Simulation summary

[HSE12s] tetragonal Ni3InAl2 (P4/mmm, #123): D(E) averaged from about 0.2 eV below to about 0.2 eV above E_F = 0.259 states/eV per atom
[PET-OMAD-S (machine-learned potential)] Cu3Ti-type Cu3Sn: formation energy = 0.0 eV per atom [lab value: formation enthalpy = -32.8 kJ/mol (orthorhombic Cu3Ti type)]